DFT results

Hf(NH)Br2 adsorbed on the Hf/N-terminated HfN(100) surface
functional: rev-vdW-DF2
shortest Hf–N bond length between adsorbate and surface: 2.12 Å
shortest bond from adsorbate Hf to surface Hf: 3.09 Å
shortest Br–Hf bond length between adsorbate and surface: 2.88 Å
shortest N–Hf bond length between adsorbate and surface: 2.09 Å
internal Hf-Br bond length of the adsorbate: 2.62 Å
internal Hf-N bond length of the adsorbate: 1.98 Å